{"compound": "monoclinic Co2RhSnY2", "space_group": "C2/m", "method": "vdW-DF-cx", "density of states within about 0.2 eV of the Fermi energy [states/eV per atom]": 0.977, "spin polarization near E_F [%]": -24.37, "highest spin moment of any atom [Bohr magnetons]": 0.268}
{"compound": "cubic Cu2InMg", "space_group": "Fm-3m", "method": "r²SCAN", "density of states within about 0.2 eV of the Fermi energy [states/eV per atom]": 0.200, "average band velocity magnitude at E_F [10⁵ m/s]": 13.33, "shear modulus (VRH average) [GPa]": 42.02, "Young's modulus E in the Hill approximation [GPa]": 109.7, "elastic stiffness constant C11 [GPa]": 115.8, "elastic stiffness constant C12 [GPa]": 82.51}
{"compound": "orthorhombic AsCo5", "space_group": "Cmmm", "method": "HSE06", "remark": "doubtful: the cell isn't fully relaxed", "density of states within about 0.2 eV of the Fermi energy [states/eV per atom]": 0.282, "spin polarization near E_F [%]": -17.67, "highest spin moment of any atom [Bohr magnetons]": 2.164}
{"compound": "Zr2AuAg", "space_group": "I4/mmm", "system": "on the lattice of Zr2AuZn", "method": "GGA-PBEsol", "density of states within about 0.2 eV of the Fermi energy [states/eV per atom]": 0.977, "average band velocity magnitude at E_F [10⁵ m/s]": 5.236, "Drude plasma frequency for light polarized along c [eV]": 6.179, "(ρλ)_avg over directions [10⁻¹⁶ Ω m²]": 6.309, "basal-plane ρλ [10⁻¹⁶ Ω m²]": 5.678, "product of resistivity and electron mean free path along the c direction [10⁻¹⁶ Ω m²]": 8.112}
{"compound": "cubic CNZr8", "space_group": "Fm-3m", "method": "GGA-PBEsol", "density of states within about 0.2 eV of the Fermi energy [states/eV per atom]": 0.958, "shear modulus (VRH average) [GPa]": 71.35, "Young's modulus E in the Hill approximation [GPa]": 182.9, "elastic stiffness constant C11 [GPa]": 223.8, "elastic stiffness constant C12 [GPa]": 97.77, "elastic stiffness constant C44 [GPa]": 77.50}
{"compound": "orthorhombic Pb2Y", "space_group": "Cmcm", "system": "+1.5% biaxial strain in the (100) plane", "method": "r²SCAN", "remark": "doubtful", "density of states within about 0.2 eV of the Fermi energy [states/eV per atom]": 0.431}
{"compound": "tetragonal Cu2RhW", "space_group": "P4/mmm", "method": "SG4", "density of states within about 0.2 eV of the Fermi energy [states/eV per atom]": 1.088, "average band velocity magnitude at E_F [10⁵ m/s]": 3.047}
{"compound": "trigonal CN4Nb3Ta2", "space_group": "P3m1", "method": "AM05", "density of states within about 0.2 eV of the Fermi energy [states/eV per atom]": 0.309}
{"compound": "hexagonal BCaCu", "space_group": "P-6m2", "method": "LDA (VWN)", "density of states within about 0.2 eV of the Fermi energy [states/eV per atom]": 0.737}
{"compound": "orthorhombic Rh5W3", "space_group": "Amm2", "system": "at 3 GPa", "method": "LDA", "density of states within about 0.2 eV of the Fermi energy [states/eV per atom]": 0.793}
{"compound": "monoclinic AsI4La4P", "space_group": "C2/m", "system": "on the lattice of La4AsPBr4", "method": "r2SCAN+D3(BJ)", "density of states within about 0.2 eV of the Fermi energy [states/eV per atom]": 0.336}
{"compound": "Cd2SeTe", "space_group": "R-3m", "method": "LDA", "density of states within about 0.2 eV of the Fermi energy [states/eV per atom]": 0.351, "average band velocity magnitude at E_F [10⁵ m/s]": 5.078}
{"compound": "orthorhombic AlV2", "space_group": "Cmcm", "system": "at 6 GPa", "method": "GGA-PBEsol", "density of states within about 0.2 eV of the Fermi energy [states/eV per atom]": 0.873}
{"compound": "A15 Cr3Si", "system": "-3% biaxial strain in the (111) plane", "method": "LDA", "density of states within about 0.2 eV of the Fermi energy [states/eV per atom]": 0.644}
{"compound": "tetragonal AgAuC2Ir2Lu4", "space_group": "I4/mmm", "method": "vdW-DF-C09", "density of states within about 0.2 eV of the Fermi energy [states/eV per atom]": 0.275}
{"compound": "trigonal NTi2", "space_group": "P-3m1", "system": "+2.4% shear strain between [11-20] and [1-100]", "method": "MS-B86bl", "density of states within about 0.2 eV of the Fermi energy [states/eV per atom]": 0.948, "average band velocity magnitude at E_F [10⁵ m/s]": 2.352, "E_strained − E_unstrained [meV atom⁻¹]": 3.296, "shear component of the stress tensor [GPa]": 3.610}
{"compound": "rhombohedral Au3InSc4", "space_group": "R-3m", "method": "LDA (VWN)", "density of states within about 0.2 eV of the Fermi energy [states/eV per atom]": 0.863}
{"compound": "rhombohedral Au2SbSn", "space_group": "R3m", "method": "r²SCAN", "density of states within about 0.2 eV of the Fermi energy [states/eV per atom]": 0.435, "average band velocity magnitude at E_F [10⁵ m/s]": 9.993, "isotropically averaged Drude plasma energy [eV]": 7.268, "ω_p (basal plane) [eV]": 6.953, "Drude plasma frequency for light polarized along c [eV]": 7.860, "(ρλ)_avg over directions [10⁻¹⁶ Ω m²]": 9.978}
{"compound": "hexagonal B3Pt2", "space_group": "P63/mmc", "method": "GGA-PBEsol", "density of states within about 0.2 eV of the Fermi energy [states/eV per atom]": 0.350}
{"compound": "rhombohedral CHfNTi", "space_group": "R3m", "system": "on the lattice of VTiCN", "method": "r²SCAN", "density of states within about 0.2 eV of the Fermi energy [states/eV per atom]": 0.238, "average band velocity magnitude at E_F [10⁵ m/s]": 8.045, "isotropically averaged Drude plasma energy [eV]": 7.081, "ω_p (basal plane) [eV]": 7.026, "Drude plasma frequency for light polarized along c [eV]": 7.190, "(ρλ)_avg over directions [10⁻¹⁶ Ω m²]": 8.596}
{"compound": "cubic AgNi4Sc", "space_group": "F-43m", "method": "HSE06", "density of states within about 0.2 eV of the Fermi energy [states/eV per atom]": 0.397}
{"compound": "Ti2VAu", "space_group": "Ama2", "method": "BEEF-vdW", "remark": "doubtful: the average over energy may be far from the value at the Fermi level itself, and can even change the other way", "density of states within about 0.2 eV of the Fermi energy [states/eV per atom]": 0.898}
{"compound": "tetragonal CuMg4Rh", "space_group": "I422", "system": "+4.5% shear strain between [110] and [001]", "method": "optB88-vdW", "density of states within about 0.2 eV of the Fermi energy [states/eV per atom]": 0.253}
{"compound": "cubic GaNSc3", "space_group": "Pm-3m", "method": "HSEsol", "density of states within about 0.2 eV of the Fermi energy [states/eV per atom]": 0.358}
{"compound": "tetragonal AlNiRh2", "space_group": "P4/mmm", "method": "GGA-PBEsol", "density of states within about 0.2 eV of the Fermi energy [states/eV per atom]": 0.947, "average band velocity magnitude at E_F [10⁵ m/s]": 2.757, "shear modulus (VRH average) [GPa]": 89.20, "Young's modulus E in the Hill approximation [GPa]": 237.3, "elastic stiffness constant C11 [GPa]": 399.9, "elastic stiffness constant C12 [GPa]": 88.40}
{"compound": "tetragonal Ta3VW2", "space_group": "P4/mmm", "method": "SG4", "density of states within about 0.2 eV of the Fermi energy [states/eV per atom]": 1.024}
{"compound": "rhombohedral CMgSc2", "space_group": "R-3m", "system": "on the lattice of MgSc2O", "method": "GGA-PBEsol", "density of states within about 0.2 eV of the Fermi energy [states/eV per atom]": 0.807, "average band velocity magnitude at E_F [10⁵ m/s]": 2.532, "isotropically averaged Drude plasma energy [eV]": 3.191, "ω_p (basal plane) [eV]": 3.796, "Drude plasma frequency for light polarized along c [eV]": 1.310, "(ρλ)_avg over directions [10⁻¹⁶ Ω m²]": 14.61}
{"compound": "face-centered cubic Ir", "system": "-0.8% uniaxial strain along [110]", "method": "HSE06", "density of states within about 0.2 eV of the Fermi energy [states/eV per atom]": 0.717, "average band velocity magnitude at E_F [10⁵ m/s]": 9.596}
{"compound": "Sc3Zr", "space_group": "Pm-3m", "method": "HSE06", "density of states within about 0.2 eV of the Fermi energy [states/eV per atom]": 1.253}
{"compound": "rhombohedral ordered InAs0.25Sb0.75", "space_group": "R3m", "method": "HSE06", "density of states within about 0.2 eV of the Fermi energy [states/eV per atom]": 0.026}
{"compound": "tetragonal NiPdSn4", "space_group": "P4/mmm", "system": "on the lattice of PdAuSn4", "method": "WC", "density of states within about 0.2 eV of the Fermi energy [states/eV per atom]": 0.514}
{"compound": "Y3Au2", "space_group": "Cmmm", "method": "r²SCAN", "density of states within about 0.2 eV of the Fermi energy [states/eV per atom]": 1.006, "isotropically averaged Drude plasma energy [eV]": 3.107, "(ρλ)_avg over directions [10⁻¹⁶ Ω m²]": 18.40}